Computed values

compound	symmetry	method	result
As2FePdY	P3m1	DFT (r2SCAN)	bulk modulus 97 GPa
Ca3Ti3Cu4	Pmma	DFT (r2SCAN)	net magnetic moment 0.00 μB/atom
Hf3N5Sc	Cmcm	DFT (r2SCAN)	density 10.17 g/cm³; energy above competing phases 23 meV/atom; cohesive energy 7.15 eV/atom
Al2O4	P-1	DFT (r2SCAN)	density 3.73 g/cm³; cohesive energy 5.59 eV/atom